First-principles data

1. CH3OH* → CH2OH* + H* on Mo(321) precovered with 9.0 CO/nm², 1.11 nm² cell: RPBE//rev-vdW-DF2 (remark: the layer has a lower arrangement that the search missed; the search may have missed a lower arrangement of the layer; any barrier to entering the layer is left out) TS energy vs. gas-phase reactant 1.55 eV